Simulation summary

At the PBE0@PBE level, trigonal SnSi₅ [P3m1] shows a calculated lowest direct bandgap of 1.615 eV.